{"formula": "bare Al(111)", "case": "one impact of a neutral 25 eV Ar atom, incident along the normal, aimed at a point 0.1 Å from the highest Al atom, on a line that passes 0.10 Å from Al at the top and 1.54 Å from Al 2.5 Å below the top, slab at 0 K", "xc": "r²SCAN molecular dynamics", "remark": "one trajectory, not a mean", "kinetic energy of the atoms remaining in or on the target in the last MD frame (357 fs) [eV]": 3.46, "ΔPE at the last time step (357 fs) [eV]": 6.12, "heat carried away to the surrounding material via damping during the entire 357 fs simulation [eV]": 14.00}